DFT results

1. bare Ru(0001), C atom (in C14H17Ru; bonded to 3 H and C) of the adsorbed product of the step Ru(EtCp)2 → C14H17Ru* + H* (Ru(EtCp)2 dissociates at a C-H bond of an ethyl's CH3), coverage 0.99 per nm²: r2SCAN on r2SCAN+rVV10 geometries (remark: the product may have lower forms; the hole is probably overscreened in this small cell; a charge-transfer final state, so the main line may lie higher) C Bader charge (core-hole state, incl. hole charge) -1.12 e, ΔN_Bader of the adsorbate (core-hole state minus ground state, overestimates charge transfer) 0.64
2. α-cristobalite SiO2(101) with 4.9 single silanols per nm², C atom (in a molecule with no bond to the surface; bonded to H, N and C; one of 2 alike) of intact adsorbed pyrrole, coverage 0.61 per nm²: r2SCAN on r2SCAN+rVV10 geometries ground-state QTAIM charge of C 0.36 e, C Bader charge (core-hole state, incl. hole charge) -0.78 e, ΔN_Bader of the adsorbate (core-hole state minus ground state, overestimates charge transfer) 0.07
3. pristine (0001) facet of α-phase Al2O3, C atom (bonded to N and 3 C; one of 2 alike) of intact adsorbed SiH2(NHtBu)2, θ = 0.73 nm⁻²: r2SCAN on r2SCAN+rVV10 geometries (remark: partly dissociated, with a bond stretched by over 18%; a bond of the surface opens) ground-state QTAIM charge of C 0.40 e, C Bader charge (core-hole state, incl. hole charge) -0.71 e, ΔN_Bader of the adsorbate (core-hole state minus ground state, overestimates charge transfer) 0.10
4. InGaZnO4 (amorphous, 6.9 surface OH per nm²), C atom (bonded to 2 O, and to O of the surface) of intact adsorbed CO2, θ = 0.86 nm⁻²: r2SCAN on r2SCAN+rVV10 geometries (remark: one small patch, and a learned potential made the glass; the surface is metastable, as it has a lower form; at best metastable, as a reacted form is lower; a bond of the surface opens) ground-state QTAIM charge of C 2.26 e, C Bader charge (core-hole state, incl. hole charge) 0.97 e, ΔN_Bader of the adsorbate (core-hole state minus ground state, overestimates charge transfer) 0.79
5. Ir(111), with a quarter layer of O in fcc hollows (2×2), C atom (in C5H5Ru; bonded to H, 2 C and Ru; one of 5 alike) of the adsorbed product of the step RuCp2 → Ru(C5H5)* + C5H5*, coverage 0.98 per nm²: r2SCAN on r2SCAN+rVV10 geometries (remark: the product may have lower forms) ground-state QTAIM charge of C -0.11 e, C Bader charge (core-hole state, incl. hole charge) -1.23 e, ΔN_Bader of the adsorbate (core-hole state minus ground state, overestimates charge transfer) 0.87, max–min spread in initial-state C 1s chemical shifts among like atoms 0.21 eV
6. hydroxylated m-ZrO2(-111) slab with 4.5 bridge-bonded OH per nm² of surface, C atom (in CH3O3S; bonded to 3 H and S) of the adsorbed product of the step OH* + MeSO3H → O3SMe* + H2O, θ = 0.75 nm⁻²: r2SCAN on r2SCAN+rVV10 geometries (remark: the product may have lower forms) ground-state QTAIM charge of C -0.17 e, C Bader charge (core-hole state, incl. hole charge) -1.20 e, ΔN_Bader of the adsorbate (core-hole state minus ground state, overestimates charge transfer) 0.13
7. surface-hydroxylated m-HfO2(-111) (2.3 OH_t and 2.3 OH_br per nm²), C atom (in C5H13O2Si; bonded to 2 H, C and Si) of the adsorbed product of the step O-H* + Si(nPr)(OMe)3 → O-Si(nPr)(OMe)2* + MeOH, θ = 0.76 nm⁻²: r2SCAN on r2SCAN+rVV10 geometries (remark: the product may have lower forms) ground-state QTAIM charge of C -0.64 e, C Bader charge (core-hole state, incl. hole charge) -1.34 e, ΔN_Bader of the adsorbate (core-hole state minus ground state, overestimates charge transfer) 0.15
8. uncovered (110) face of tungsten, C atom (bonded to H, O and C, and to 2 W of the surface) of intact adsorbed MeCHO, θ = 0.88 nm⁻²: r2SCAN on r2SCAN+rVV10 geometries ground-state QTAIM charge of C -0.01 e, C Bader charge (core-hole state, incl. hole charge) -0.72 e, ΔN_Bader of the adsorbate (core-hole state minus ground state, overestimates charge transfer) 0.71
9. bare (100) face of TiN, C atom (bonded to 3 H and N; one of 3 alike) of intact adsorbed NMe3, θ = 0.86 nm⁻²: r2SCAN on r2SCAN+rVV10 geometries ground-state QTAIM charge of C 0.27 e
10. clean Si(100)-p(2×2) with buckled dimers, C atom (bonded to O and Cr; one of 5 alike) of intact adsorbed Cr(CO)6, θ = 0.85 nm⁻²: r2SCAN on r2SCAN+rVV10 geometries ground-state QTAIM charge of C 0.92 e, max–min spread in initial-state C 1s chemical shifts among like atoms 0.66 eV